Computed values

At the PBE0-D3(BJ)//ωB97X-D3(BJ) level, the gas-phase dissociative electron attachment e⁻ + GeMe3(OMe) → GeMe3 + OCH3⁻ (remark: not checked against measurements) shows a thermochemical onset at 0 K of 2.42 eV. At the PBE0-D3(BJ)//ωB97X-D3(BJ) level, dissociative electron attachment to gas-phase FeBr(CO)3 yielding Fe(CO)3⁻ + Br (remark: not checked against measurements; a ground state's spin is unsure) shows a thermochemical onset at 0 K of 1.42 eV. According to r²SCAN-D4//ωB97X-D3(BJ), the gas-phase dissociative ionization e⁻ + InH2(hmds) → InH2 + hmds⁺ (rearranged) + 2 e⁻ (hmds: bis(trimethylsilyl)amido) (remark: not checked against measurements) has a thermochemical onset at 0 K of 9.03 eV. According to PBE0-D3(BJ)//ωB97X-D3(BJ), the gas-phase electron-impact dissociative ionization OsS + e⁻ → Os⁺ + S + 2e⁻ (remark: not checked against measurements; includes a large, rough spin-orbit shift) has a thermochemical onset at 0 K of 12.36 eV.